We ran MACE-MPA-0 (machine-learned potential) on Au6Sn2BiSb3 (Amm2) and found that its B_0 is 66 GPa.
We ran PET-OMAD-S (machine-learned potential) on YInGaAlP4 (Pm, monoclinic) (remark: doubtful: the cell is unstable against strain in DFT) and found that its B_0 is 69 GPa.
We ran PET-MAD-S 1.6 (machine-learned potential) on Ba4SeTe3 (Cmmm, orthorhombic) and found that its B_0 is 32 GPa.
We ran PBEsol on strontium sulphate (SrSO4) (I41/amd, tetragonal) and found that its B_0 is 69 GPa. Experimentally, SrSO4 (Pnma) has a bulk modulus of 82 GPa.
We ran PBEsol on Ca2AgO6I (R3, rhombohedral) and found that its B_0 is 56 GPa.
When ScRhAu2 (P4/mmm) is calculated with PBEsol, the B_0 is 177 GPa.
We ran SevenNet-l3i5 (machine-learned potential) on SrCdZnSi2 (I-4m2, tetragonal) and found that its B_0 is 52 GPa.
When La2LuSnN (P4/mmm) is calculated with PET-OMAD-S (machine-learned potential), the B_0 is 72 GPa.
We ran PBEsol on HfNi2Si3 (P-4m2, tetragonal) and found that its B_0 is 155 GPa.
We ran r2SCAN+D3(BJ) on TiZrTaS6 (P3m1) and found that its B_0 is 43 GPa.
We ran HSE06+D3(BJ) on VReS3Te (P3m1) and found that its B_0 is 78 GPa.
When Mg2AuGaSe4 (I-42m, tetragonal) is calculated with PET-OMat-S+D3(BJ) (machine-learned potential), the B_0 is 56 GPa.
We ran rVV10 on BaOCl (C2/m, monoclinic) and found that its B_0 is 37 GPa.
When BiSbV2O8 (P2, monoclinic) is calculated with PBEsol, the B_0 is 17 GPa.
When Hf8Al3Pb (P422, tetragonal) is calculated with PET-OMat-S (machine-learned potential), the B_0 is 105 GPa.
When Na3ZnF6 (C2/m, monoclinic) is calculated with PBEsol, the B_0 is 47 GPa.